Calculated properties

According to HSE06 hybrid DFT, Li incorporated on the Sr sublattice in Sr(OH)₂ (strontium dihydroxide) (space group Pnma, orthorhombic) (remark: further charges may be stable) has a (-/0) thermodynamic transition level above the valence band edge of 0.89 eV and a (-/0) thermodynamic transition level below the conduction band edge of 5.03 eV.
At the HSE06 hybrid DFT level, an Y₁₃Gd₃O₂₄(001) slab (space group C2, monoclinic) (terminated by YO₃ over 2 Y, from the bulk band edges) shows an EA of 0.20 eV.